First-principles data

With vdW-DF-C09, we obtain for the (110) surface of Ti4MoCo3 (space group P4/mmm) (4.3 Å film) a WF of 3.91 eV.
With HSE06, we obtain for the (10-10) surface of wurtzite InN (space group P63mc) (9.2 Å film) a computed minimum direct band gap of 0.996 eV. Experimentally, bulk InN (P63mc) has a band gap of 0.7 eV (approximate).
Calculations on a neutral O vacancy (site 4 of 4) in TaNbO4 (space group I41) (24-atom cell, from the pure elements) with SevenNet-l3i5+D3(BJ) (machine-learned potential) yield a ΔEf of 5.46 eV.
With HSE06, we obtain for Au6GeBi2 (space group P-3m1) (remark: doubtful: it includes the strain energy of another functional's geometry) a ΔHf of 0.07 eV/atom.
Calculations on the Na_Nb defect in cubic Laves phase NbCr2 (1 in 8) with PBEsol+DMFT yield a maximum long-time d-shell magnetic moment in the paramagnetic phase of 0.209 μ_B and a largest instantaneous d-shell moment m_inst of 2.018 μ_B.
Calculations on Ti2Co3Ir3 (space group R-3m) with PBEsol yield a C33 of 543.2 GPa, a C44 of 125.3 GPa, a Poisson's ratio from the Hill-averaged bulk and shear moduli of 0.273, a longitudinal wave speed cL in a polycrystal of 5.892 km/s, a speed of sound (shear waves, polycrystal) of 3.290 km/s and a Debye temperature (elastic) of 466.7 K.
With PBEsol, we obtain for Hf2Nb4C3 (space group C2/m) a ΔHf of -0.60 eV/atom.
Calculations on a (010)-oriented LiMgInO3 surface (space group Imm2) (10.7 Å film) with PBEsol+D3(BJ) (remark: doubtful: it includes the strain energy of another functional's geometry) yield an E_surf of 1.36 J/m^2.
With r2SCAN+rVV10, we obtain for Sc4IrCoNi2 (space group R-3m) a DOS near EF (about ±0.2 eV) of 0.596 states/eV per atom.
Calculations on cubic BaFeO3 (space group Pm-3m) with PBEsol+SOC yield a DOS near EF (about ±0.4 eV) of 0.275 states/eV per atom, a maximum site-projected spin moment of 2.849 μ_B and a maximum absolute site-resolved orbital moment m_orb of 0.030 μ_B.
Calculations on Se substituting for S in V2CS (space group R-3m) (1 in 7) with TM yield a DOS near EF (about ±0.4 eV) of 0.681 states/eV per atom.
Calculations on the V_Ir^{×} defect (site 1 of 2) in BaIr (space group P6_3/mmc) (32-atom cell) with PBEsol yield a DOS near EF (about ±0.4 eV) of 1.145 states/eV per atom.
With r2SCAN, we obtain for the V_Zn^{×} defect (site 1 of 4) in Mg3CdZn4O8 (space group P3m1) (48-atom cell, from the pure elements) a ΔEf of 6.09 eV.
Calculations on Ga substituting for Si (site 3 of 6) in GeSi3C (space group R3m) (1 in 18) with PBEsol (remark: doubtful: it relaxed to a cell whose proportions differ from the given one's by over 8%) yield a DOS near EF (about ±0.4 eV) of 0.161 states/eV per atom.
Calculations on a (100)-oriented GaAl4Sb5 surface (space group I-4m2) (4.4 Å film) with HSE06 yield a computed energy gap of 1.99 eV. Experimentally, Al0.8Ga0.2Sb (alloy, F-43m) has a band gap of 1.49 eV (300 K, cast ingot, p-type 8.6e17 to 2.8e18 cm-3, optical).
With r2SCAN, we obtain for the Ni_Pt defect in Sc3Ru2Pt (space group P-3m1) (1 in 6) a unit-cell edge length a of 4.540 Å, a unit cell dimension c of 11.09 Å, a doped-site bond distance d_avg, averaged over the 14 nearest neighbours of 2.948 Å and a relative change in mean atomic volume of -0.540 %.